DFT results

With DFT-r2SCAN, we obtain for monoclinic IrNiB [P21/m] a spin polarization P of the electric current (P < 0 for minority spin) of 0.00 %, a smallest principal value of the plasma frequency tensor of 4.25 eV, a largest principal value of the plasma frequency tensor of 6.82 eV, a ρ × λ of 8.2 10⁻¹⁶ Ω m², a ρ_0λ along the optimal transport axis of 6.1 10⁻¹⁶ Ω m² and a (ρλ)_max (worst axis) of 12.3 10⁻¹⁶ Ω m².

With DFT-r2SCAN, we obtain for hexagonal Ga4ZnCa [P6/mmm] a spin polarization P of the electric current (P < 0 for minority spin) of 0.00 %, a smallest principal value of the plasma frequency tensor of 5.40 eV, a largest principal value of the plasma frequency tensor of 7.79 eV, a ρ × λ of 11.0 10⁻¹⁶ Ω m², a ρ_0λ along the optimal transport axis of 9.5 10⁻¹⁶ Ω m² and a (ρλ)_max (worst axis) of 15.8 10⁻¹⁶ Ω m².

Calculations on Sr2CoAl8 [P4/mmm] with DFT-r2SCAN yield a spin polarization P of the electric current (P < 0 for minority spin) of 0.00 %, a smallest principal value of the plasma frequency tensor of 2.31 eV, a largest principal value of the plasma frequency tensor of 4.69 eV, a ρ × λ of 19.8 10⁻¹⁶ Ω m², a ρ_0λ along the optimal transport axis of 14.9 10⁻¹⁶ Ω m² and a (ρλ)_max (worst axis) of 55.3 10⁻¹⁶ Ω m².

With DFT-r2SCAN, we obtain for NbAl3 [Pm-3m] a spin polarization P of the electric current (P < 0 for minority spin) of 0.00 %, a smallest principal value of the plasma frequency tensor of 5.74 eV, a largest principal value of the plasma frequency tensor of 5.74 eV, a ρ × λ of 10.0 10⁻¹⁶ Ω m², a ρ_0λ along the optimal transport axis of 10.0 10⁻¹⁶ Ω m² and a (ρλ)_max (worst axis) of 10.0 10⁻¹⁶ Ω m².

Calculations on tetragonal Nb4TlO5F [P4/mmm] with DFT-r2SCAN yield a spin polarization P of the electric current (P < 0 for minority spin) of 0.00 %, a smallest principal value of the plasma frequency tensor of 0.75 eV, a largest principal value of the plasma frequency tensor of 3.06 eV, a ρ × λ of 36.1 10⁻¹⁶ Ω m², a ρ_0λ along the optimal transport axis of 25.1 10⁻¹⁶ Ω m² and a (ρλ)_max (worst axis) of 291.5 10⁻¹⁶ Ω m².

Calculations on tetragonal Ta5Ge3 [I4/mcm] with DFT-r2SCAN yield a spin polarization P of the electric current (P < 0 for minority spin) of 0.00 %, a smallest principal value of the plasma frequency tensor of 2.20 eV, a largest principal value of the plasma frequency tensor of 2.81 eV, a ρ × λ of 28.3 10⁻¹⁶ Ω m², a ρ_0λ along the optimal transport axis of 24.2 10⁻¹⁶ Ω m² and a (ρλ)_max (worst axis) of 30.9 10⁻¹⁶ Ω m².

Calculations on hexagonal dihafnium selenide [P63/mmc] with DFT-r2SCAN yield a spin polarization P of the electric current (P < 0 for minority spin) of 0.00 %, a smallest principal value of the plasma frequency tensor of 1.62 eV, a largest principal value of the plasma frequency tensor of 2.50 eV, a ρ × λ of 34.2 10⁻¹⁶ Ω m², a ρ_0λ along the optimal transport axis of 28.9 10⁻¹⁶ Ω m² and a (ρλ)_max (worst axis) of 53.9 10⁻¹⁶ Ω m².

Calculations on Nb3Ge2 [P4/mbm] with r2SCAN+rVV10 yield a spin polarization P of the electric current (P < 0 for minority spin) of 0.00 %, a root-mean-square Fermi speed ⟨v_F²⟩^(1/2) of 3.74 10⁵ m/s, a smallest principal value of the plasma frequency tensor of 2.59 eV, a ρ × λ of 15.2 10⁻¹⁶ Ω m², a ρ_0λ along the optimal transport axis of 12.8 10⁻¹⁶ Ω m² and a (ρλ)_max (worst axis) of 24.5 10⁻¹⁶ Ω m².

Calculations on Rb2LaNb2O7 [Cmcm] with DFT-r2SCAN yield a spin polarization P of the electric current (P < 0 for minority spin) of 0.00 %, a smallest principal value of the plasma frequency tensor of 0.05 eV, a largest principal value of the plasma frequency tensor of 2.94 eV, a ρ × λ of 49.3 10⁻¹⁶ Ω m², a ρ_0λ along the optimal transport axis of 32.1 10⁻¹⁶ Ω m² and a root-mean-square Fermi speed ⟨v_F²⟩^(1/2) of 5.66 10⁵ m/s.

With r2SCAN+rVV10, we obtain for Hf2Ge [I4/mcm] a spin polarization P of the electric current (P < 0 for minority spin) of 0.00 %, a root-mean-square Fermi speed ⟨v_F²⟩^(1/2) of 5.11 10⁵ m/s, a smallest principal value of the plasma frequency tensor of 2.91 eV, a ρ × λ of 19.1 10⁻¹⁶ Ω m², a ρ_0λ along the optimal transport axis of 11.1 10⁻¹⁶ Ω m² and a (ρλ)_max (worst axis) of 30.1 10⁻¹⁶ Ω m².

With DFT-r2SCAN, we obtain for tetragonal Au3Pd [I4/mmm] a spin polarization P of the electric current (P < 0 for minority spin) of 0.00 %, a smallest principal value of the plasma frequency tensor of 7.03 eV, a largest principal value of the plasma frequency tensor of 7.32 eV, a ρ × λ of 10.7 10⁻¹⁶ Ω m², a ρ_0λ along the optimal transport axis of 10.1 10⁻¹⁶ Ω m² and a (ρλ)_max (worst axis) of 11.1 10⁻¹⁶ Ω m².

Calculations on hexagonal SnTi2N [P63/mmc] with DFT-r2SCAN yield a spin polarization P of the electric current (P < 0 for minority spin) of 0.00 %, a smallest principal value of the plasma frequency tensor of 3.36 eV, a largest principal value of the plasma frequency tensor of 5.71 eV, a ρ × λ of 10.2 10⁻¹⁶ Ω m², a ρ_0λ along the optimal transport axis of 7.9 10⁻¹⁶ Ω m² and a (ρλ)_max (worst axis) of 24.6 10⁻¹⁶ Ω m².

Calculations on orthorhombic Al10Ir2Ca [Cmcm] with DFT-r2SCAN yield a spin polarization P of the electric current (P < 0 for minority spin) of 0.00 %, a smallest principal value of the plasma frequency tensor of 2.35 eV, a largest principal value of the plasma frequency tensor of 2.77 eV, a ρ × λ of 41.7 10⁻¹⁶ Ω m², a ρ_0λ along the optimal transport axis of 37.4 10⁻¹⁶ Ω m² and a (ρλ)_max (worst axis) of 45.0 10⁻¹⁶ Ω m².

Calculations on trigonal In3Na2Ge [P3m1] with DFT-r2SCAN yield a spin polarization P of the electric current (P < 0 for minority spin) of 0.00 %, a smallest principal value of the plasma frequency tensor of 2.95 eV, a largest principal value of the plasma frequency tensor of 3.73 eV, a ρ × λ of 27.1 10⁻¹⁶ Ω m², a ρ_0λ along the optimal transport axis of 24.0 10⁻¹⁶ Ω m² and a (ρλ)_max (worst axis) of 36.6 10⁻¹⁶ Ω m².

Calculations on trigonal TiLi2As2 [P-3m1] with r2SCAN+rVV10 yield a spin polarization P of the electric current (P < 0 for minority spin) of 0.00 %, a root-mean-square Fermi speed ⟨v_F²⟩^(1/2) of 4.03 10⁵ m/s, a smallest principal value of the plasma frequency tensor of 1.90 eV, a ρ × λ of 48.8 10⁻¹⁶ Ω m², a ρ_0λ along the optimal transport axis of 44.6 10⁻¹⁶ Ω m² and a (ρλ)_max (worst axis) of 60.2 10⁻¹⁶ Ω m².

With r2SCAN+rVV10, we obtain for eta-MgZn2 [P63/mmc] a spin polarization P of the electric current (P < 0 for minority spin) of 0.00 %, a root-mean-square Fermi speed ⟨v_F²⟩^(1/2) of 8.70 10⁵ m/s, a smallest principal value of the plasma frequency tensor of 5.28 eV, a ρ × λ of 16.3 10⁻¹⁶ Ω m², a ρ_0λ along the optimal transport axis of 16.1 10⁻¹⁶ Ω m² and a (ρλ)_max (worst axis) of 16.8 10⁻¹⁶ Ω m².